Simulation summary

Substitutional Tc on the Ga site in monoclinic Ga₂O₃ (q = +3, S = 1/2, 4-fold coordinated Ga site with a mean O–Ga distance of 1.84 Å, approximate Cs symmetry) was studied in r²SCAN on HSE06 geometries, where its total spin population on the Ga atoms equals 0.03 electrons, its total spin population on the O atoms equals 0.29 electrons and its total spin population on the Tc atoms equals 0.68 electrons.